| formula | space group | theory | V/N [Å^3/atom] |
|---|---|---|---|
| monoclinic InAl4SbP4 | Cm | SevenNet-l3i5 (machine-learned potential) | 23.6 |